{"formula": "1L-BiTeI/1L-HfSeS", "xc": "HSE06 with r²SCAN's spin-orbit shift", "calculated band gap of HfSeS [eV]": 1.41, "calculated band gap of BiTeI [eV]": 1.17}
{"formula": "In0.875Al0.125P/MgS0.5625Te0.4375 on InP(110)", "xc": "HSE06 with spin–orbit coupling", "valence band lineup (In0.875Al0.125P measured from MgS0.5625Te0.4375) [eV]": 0.465, "calculated band gap of In0.875Al0.125P [eV]": 1.54, "calculated band gap of MgS0.5625Te0.4375 [eV]": 2.82}
{"formula": "tetragonal ZrCuGeAs", "sg": "P4/nmm, No. 129", "xc": "r2SCAN", "shear modulus G [GPa]": 77, "Young modulus [GPa]": 191}
{"formula": "Hf(10-10) [P6_3/mmc]/Bi2MgO6(100) [P4_2/mnm] interface", "xc": "r²SCAN+rVV10", "minimum interfacial distance [Å]": 1.92, "interface dipole barrier [eV]": -2.59}
{"formula": "AcBr3(10-11) [P6_3/m]/BaTiO3(100) [P4mm] interface", "xc": "r²SCAN+rVV10", "W_sep [J m-2]": 0.800, "minimum interfacial distance [Å]": 2.55, "interface dipole barrier [eV]": 0.897}
{"formula": "Fm-3m Ag(100) on P4/nmm CaHI(001), fit 2", "xc": "r²SCAN+rVV10 with HSE06 band edges", "remark": "this method failed a lab check: a barrier's change between two metals on one substrate", "n-type Schottky barrier [eV]": 0.844, "p-type Schottky barrier [eV]": 3.07}
{"formula": "Pm-3m CsPbBr3(100) on P-1 Nb2Se9(001)", "xc": "r²SCAN+rVV10 with HSE06 band edges", "valence band lineup (CsPbBr3 measured from Nb2Se9) [eV]": 0.934, "conduction band lineup (CsPbBr3 measured from Nb2Se9) [eV]": 0.468}
{"formula": "Pd4S(001) [P-42_1c]/BN(100) [F-43m] interface", "xc": "r²SCAN+rVV10", "minimum interfacial distance [Å]": 2.04, "interface dipole barrier [eV]": 0.727}
{"formula": "Hf5GaSn3", "sg": "P63/mcm", "xc": "r2SCAN", "heat of formation [eV per atom]": -0.53}
{"formula": "GeAsSe(001) [Pnna] on a RhF3(01-12) [R-3c] substrate", "xc": "r²SCAN+rVV10 with HSE06 band edges", "valence band lineup (GeAsSe measured from RhF3) [eV]": 1.19, "conduction band lineup (GeAsSe measured from RhF3) [eV]": 0.262}
{"formula": "KTbS2(10-14) [R-3m]/SiGe(110) [F-43m] interface", "xc": "r²SCAN+rVV10", "W_sep [J m-2]": 0.691, "minimum interfacial distance [Å]": 2.26, "interface dipole barrier [eV]": -1.78}
{"formula": "LiPd(0001) [P-6m2]/Ba2ZrS4(001) [I4/mmm] stack", "xc": "r²SCAN+rVV10 with HSE06 band edges", "remark": "this method failed a lab check: a barrier's change between two metals on one substrate", "n-type Schottky barrier [eV]": -0.0963, "p-type Schottky barrier [eV]": 1.46}
{"formula": "V(100) [Im-3m]/TiRu(100) [Pm-3m] interface, fit 2", "xc": "r²SCAN+rVV10", "W_sep [J m-2]": 6.84, "minimum interfacial distance [Å]": 2.61, "ΔΦ (V relative to TiRu) [eV]": -0.269}
{"formula": "La3BiO6", "sg": "Ia-3", "xc": "HSE06", "calculated bandgap energy [eV]": 3.51}
{"formula": "R-3m RbNdSe2(0001) on P63/mmc WSe2(0001)", "xc": "r²SCAN+rVV10", "W_sep [J m-2]": 0.212, "minimum interfacial distance [Å]": 3.46, "interface dipole barrier [eV]": -1.78}
{"formula": "Al with Mg in solid solution (900 K)", "xc": "r2SCAN", "ΔG_seg (bulk → GB) [eV]": -0.318, "segregation energy at the most favourable site [eV]": -0.421, "solute misfit volume [Å^3]": 5.55}
{"formula": "SiC(110) [F-43m]/CdSe(110) [F-43m] interface", "xc": "r²SCAN+rVV10", "W_sep [J m-2]": 1.34, "minimum interfacial distance [Å]": 2.23, "interface dipole barrier [eV]": 0.511}
{"formula": "orthorhombic FeCo2Ge3", "sg": "Cmmm, No. 65", "xc": "r2SCAN", "heat of formation [eV per atom]": -0.01}
{"formula": "IrO2(110) [P4_2/mnm]/Cu2CdSnTe4(001) [I-42m] interface", "xc": "r²SCAN+rVV10", "minimum interfacial distance [Å]": 1.94, "interface dipole barrier [eV]": 1.26}
{"formula": "Ho2O2Se(0001) [P-3m1] on a Ta3N5(001) [Cmcm] substrate", "xc": "r²SCAN+rVV10 with HSE06 band edges", "remark": "4f levels left out", "valence band lineup (Ho2O2Se measured from Ta3N5) [eV]": 0.716, "conduction band lineup (Ho2O2Se measured from Ta3N5) [eV]": 1.44}
{"formula": "AlSb on an a-HfO2 substrate", "xc": "r2SCAN", "remark": "a learned potential made the glass", "work function Φ of the detached electrode [eV]": 4.19, "unrelaxed work of separation [J m-2]": 1.83}
{"formula": "Os3Sr on amorphous ZrO2", "xc": "r2SCAN", "remark": "a learned potential made the glass; this method failed a lab check: effective work function on HfO₂", "WF_eff [eV]": 3.57}
{"formula": "K(100) [Im-3m]/Ge(100) [Fd-3m] stack, fit 3", "xc": "r²SCAN+rVV10 with HSE06 band edges", "remark": "this method failed a lab check: a barrier's change between two metals on one substrate", "n-type Schottky barrier [eV]": 0.841, "p-type Schottky barrier [eV]": -0.170}
{"formula": "ZrSiO4(100) [I4_1/amd]/TiO2(110) [P4_2/mnm] interface", "xc": "r²SCAN+rVV10", "W_sep [J m-2]": 0.694, "minimum interfacial distance [Å]": 2.10, "interface dipole barrier [eV]": -0.564}
{"formula": "Fd-3m HfW2(100) on Fm-3m MnSe(100)", "xc": "r²SCAN+rVV10", "remark": "this method failed a lab check: work of separation", "W_sep [J m-2]": 3.19}
{"formula": "I41/amd Mo2N(001) on Fm-3m TiN(100)", "xc": "r²SCAN+rVV10", "W_sep [J m-2]": 3.84, "minimum interfacial distance [Å]": 2.09, "ΔΦ (Mo2N relative to TiN) [eV]": 0.950}
{"formula": "Pnma BiF3(010) on Cmcm YBO3(100)", "xc": "r²SCAN+rVV10", "W_sep [J m-2]": 1.53, "minimum interfacial distance [Å]": 2.19, "interface dipole barrier [eV]": 1.87}
{"formula": "Pnma Cd2GeAs4(001) on Fm-3m SrO(100)", "xc": "r²SCAN+rVV10", "W_sep [J m-2]": 0.351, "minimum interfacial distance [Å]": 3.40, "interface dipole barrier [eV]": 0.628}
{"formula": "SrPd5(11-21) [P6/mmm]/TiSi(210) [Pnma] interface", "xc": "r²SCAN+rVV10", "W_sep [J m-2]": 3.14, "minimum interfacial distance [Å]": 2.31, "ΔΦ (SrPd5 relative to TiSi) [eV]": 0.00162}
{"formula": "SrGeSe2", "sg": "Pmc21", "case": "start: r²SCAN", "xc": "GW (G0W0 from r²SCAN)", "calculated bandgap energy [eV]": 1.32}
{"formula": "Be(0001) [P6_3/mmc]/Si3Ge(112) [P-4m2] [diamond structure (110)] stack", "xc": "r²SCAN+rVV10 with HSE06 band edges", "remark": "this method failed a lab check: a barrier's change between two metals on one substrate", "n-type Schottky barrier [eV]": 0.136, "p-type Schottky barrier [eV]": 0.689}
{"formula": "Si0.40625Ge0.59375/Si0.90625Ge0.09375 on Si0.5Ge0.5(001)", "xc": "HSE06 with spin–orbit coupling", "conduction band lineup (Si0.90625Ge0.09375 measured from Si0.40625Ge0.59375) [eV]": -0.453, "valence band lineup (Si0.40625Ge0.59375 measured from Si0.90625Ge0.09375) [eV]": 0.317, "calculated band gap of Si0.40625Ge0.59375 [eV]": 0.955, "calculated band gap of Si0.90625Ge0.09375 [eV]": 0.819}